First-principles data

Within r2SCAN meta-GGA, Pd3Pb (space group Pm-3m) is found to have a density of 12.92 g/cm³ and a density of states at the Fermi level of 0.172 per eV per atom. Experiment gives Pd3Pb (Pm-3m) a density of 13.32 g/cm³ (synthetic).
ThIr2Si2 (space group P4/nmm, No. 129) was studied in r2SCAN meta-GGA, where its density equals 12.89 g/cm³, its E_compound − E_competing phases equals -95 meV/atom, its atomisation energy per atom equals 7.07 eV atom⁻¹ and its density of states at the Fermi level equals 0.53 per eV per atom.
LaYSi2 (space group I41md, No. 109) was studied in r2SCAN meta-GGA, where its density equals 4.90 g/cm³, its E_compound − E_competing phases equals 94 meV/atom, its atomisation energy per atom equals 5.11 eV atom⁻¹ and its density of states at the Fermi level equals 0.80 per eV per atom.
BeSiAsP (space group I212121) was studied in r2SCAN meta-GGA, where its density equals 3.34 g/cm³, its E_compound − E_competing phases equals 8 meV/atom and its atomisation energy per atom equals 4.05 eV atom⁻¹.